compound, symmetry, case, functional, theoretical energy gap [eV]
orthorhombic Ti2Cr2CN3, Cmm2, +1.5% axial strain in the [001] direction, PBEsol+DMFT, 0.00